Computed values

## Ba2RhPt3As4 (space group P-4m2)
DFT-r2SCAN results
nearest-neighbour Pt–As distance: 2.54 Å
nearest-neighbour Rh–As distance: 2.57 Å
nearest-neighbour Ba–As distance: 3.36 Å

## Sc13Al2 (space group P-1)
DFT-r2SCAN results
nearest-neighbour Sc–Al distance: 2.82 Å
shortest Sc–Sc distance: 3.03 Å

## In2O3 (space group R-3)
DFT-r2SCAN results
nearest-neighbour In–O distance: 2.11 Å

## Np2Pu3NbN6 (space group C2/m)
DFT-r2SCAN results
nearest-neighbour Nb–N distance: 2.23 Å
nearest-neighbour Np–N distance: 2.40 Å
nearest-neighbour Pu–N distance: 2.44 Å